At the r2SCAN+rVV10 with HSE06 band edges level, P21/m HfSe3(001) on P21/c SrNb2O6(010) shows a ΔE_v (HfSe₃ relative to SrNb₂O₆) of 1.89 eV and a ΔE_c (HfSe₃ relative to SrNb₂O₆) of -1.79 eV. At the r²SCAN level, the Hf₃Rh₅/ZnO(10-10) contact shows an energy per unit interface area of -0.27 J/m². According to r²SCAN, the Eu/β-Ga₂O₃(-201) contact has an energy per unit interface area of -6.08 J/m². At the r2SCAN+rVV10 level, the Sn(100)–ZnTiO₃(10−14) interface (remark: this method failed a lab check: a work of adhesion's change between two substrates) shows a work of separation W_sep of 0.54 J/m², an effective work of adhesion min(W_sep, 2γ_metal) of 0.54 J/m² and a Young–Dupré contact angle of 95 deg. According to r2SCAN+rVV10, monolayer PdS₂ stacked on monolayer MoSeTe has a binding energy per unit area of 16.93 meV/Å^2, a vertical distance between the layers of 3.496 Å and an interface dipole of 0.067 eV. At the r2SCAN+rVV10 level, hexagonal La(0001)/orthorhombic BaPdS₂(110) shows a closest atomic contact across the interface of 2.68 Å and an interface dipole of 0.77 eV. At the r2SCAN+rVV10 with dielectric-dependent hybrid r2SCAN band edges level, F-43m AlSb(110) on I-42d AgGaTe2(110), fit 3 (remark: this method missed its lab check) shows a ΔE_v (AlSb relative to AgGaTe₂) of 0.14 eV and a ΔE_c (AlSb relative to AgGaTe₂) of 0.66 eV. At the r2SCAN with HSE06 band edges level, La₃Pt in contact with amorphous ZrO₂ (remark: a learned potential made the glass; doubtful) shows a Schottky barrier to the valence band of 4.37 eV.